1. amorphous SiO2 with 4.1 Si-CH3 per nm², recoil ejection of CH3 from the surface, one run with CH<sub>3</sub> recoiling as a unit at an initial 4.993 eV along the outward normal, bound to the surface by 1 C–Si bond, its C starting 0.82 Å below the uppermost atom, 1.45 nm² supercell at 0 K: r²SCAN molecular dynamics (remark: a learned potential made the glass) magnetization integrated over the atomic spheres of the CH<sub>3</sub> at 6.85 fs 0.00 Bohr magnetons, magnetization integrated over the atomic spheres of the CH<sub>3</sub> at 14.71 fs 0.00 Bohr magnetons, magnetization integrated over the atomic spheres of the CH<sub>3</sub> at 26.71 fs 0.30 Bohr magnetons, magnetization integrated over the atomic spheres of the CH<sub>3</sub> at 43.21 fs 0.40 Bohr magnetons